formula	symmetry	case	theory	remark	result
tungsten dinitride	P-6m2, No. 187	(10-10) plane strained biaxially by +2.4%, remaining dimensions unchanged	r2SCAN+SOC	-	strain energy 34.08 meV per atom; direction-averaged in-plane stress σ_ip (positive for tension) 22.14 GPa
Ga2AlN3	P3m1, No. 156	uniaxial strain ε = -1.5% along [0001]	rVV10	-	strain energy 2.989 meV per atom; longitudinal stress in uniaxial tension (+) or compression (−) -5.390 GPa
B-ditantalum pentoxide	C2/c, No. 15	(001) in-plane biaxial strain of -1%	DFT (r2SCAN)	-	strain energy 2.228 meV per atom; direction-averaged in-plane stress σ_ip (positive for tension) -3.012 GPa
Sr2Au3Ge	R-3m	+1.5% biaxial strain in the (0001) plane	DFT-PBEsol	doubtful	strain energy 4.056 meV per atom
Hg4ZnS5	I-4m2	-0.5% uniaxial strain along [100]	vdW-DF-cx	-	strain energy 0.078 meV per atom; longitudinal stress in uniaxial tension (+) or compression (−) -0.205 GPa
CsLaTe2	R3m, No. 160	uniaxial strain ε = -2.4% along [11-20]	MACE-MPA-0+D3(BJ) (machine-learned potential)	-	strain energy 2.712 meV per atom; longitudinal stress in uniaxial tension (+) or compression (−) -0.840 GPa
Bi4SOSe2Cl4	Cm, No. 8	uniaxial strain ε = +1.5% along [001]	rVV10	-	strain energy 0.144 meV per atom; longitudinal stress in uniaxial tension (+) or compression (−) 0.125 GPa
caesium hexachloroantimonate	R-3, No. 148	(0001) in-plane biaxial strain of -1.2%	DFT (r2SCAN)	-	strain energy 0.603 meV per atom; direction-averaged in-plane stress σ_ip (positive for tension) -0.276 GPa
Sn2SiGe5	Cm, No. 8	(001) in-plane biaxial strain of +3%	GFN1-xTB (tight binding)	-	strain energy 14.52 meV per atom; direction-averaged in-plane stress σ_ip (positive for tension) 2.951 GPa
AgBiOSe	P4/nmm, No. 129	(110) in-plane biaxial strain of -3%	DFT (LDA)	-	strain energy 18.03 meV per atom; direction-averaged in-plane stress σ_ip (positive for tension) -5.502 GPa
antifluorite dimagnesium silicide	-	(110) plane strained biaxially by +3%, remaining dimensions unchanged	PBEsol+D3(BJ)	-	strain energy 16.59 meV per atom; direction-averaged in-plane stress σ_ip (positive for tension) 4.076 GPa
Sr2CAs2ClBr	Cm, No. 8	uniaxial strain ε = -1% along [010]	SevenNet-0+D3(BJ) (machine-learned potential)	doubtful: it relaxed to a cell whose proportions differ from the given one's by over 8%	strain energy -0.021 meV per atom; longitudinal stress in uniaxial tension (+) or compression (−) 0.036 GPa